Calculated properties

surface-hydroxylated m-HfO2(-111) (2.3 OH_t and 2.3 OH_br per nm²), surface Hf atom (bonded to 6 O, and to O of the adsorbate; 1.8 Å below the adsorbate-free surface's top heavy atom; one of 2 alike) beside reacted hexafluoroacetylacetone (enol) (split into C5HF6O2 (on Hf) and H (on O)), adsorbed at an areal density of 0.76/nm² by r²SCAN ΔSCF on r²SCAN+rVV10 geometries (remark: its lab check passed, but had no case like this; other products may be lower; less sure for a transition metal in a compound) → ΔE_B(Hf 4f7/2) relative to the substrate line 0.15 eV, initial-state Hf 4f7/2 chemical shift referenced to the substrate signal 0.09 eV, final-state (screening) contribution to the Hf 4f7/2 binding energy shift from the substrate line 0.06 eV
α-cristobalite SiO2(101) with 4.9 single silanols per nm², Hf atom (in C3H11HfO3Si; bonded to 3 O, and to 2 O of the surface) of the adsorbed product of the step Hf-O-H* + SiMe3(NMe2) → Hf-O-SiMe3* + HNMe2 (earlier: HfCl4 binds at O-H and loses Cl as HCl, then H2O replaces the grafted group's Cl with OH, releasing HCl (three times)), coverage 0.61 per nm² by HSE06 ΔSCF on r²SCAN+rVV10 geometries (remark: not checked against measurements; the product may have lower forms; less sure for a transition metal in a compound) → Hf 4f7/2 binding energy shift relative to Hf bonded to 4 Cl in gas-phase HfCl4 -1.66 eV